Simulation summary

With WC, we obtain for triclinic AlGa₆BN₄As₄ in P1, No. 1 (remark: doubtful: it includes the strain energy of another functional's geometry) a Ga₃BN₂As₂–Ga₃AlN₂As₂ mixing energy (Cm endmembers as reference) of 4.265 meV/atom.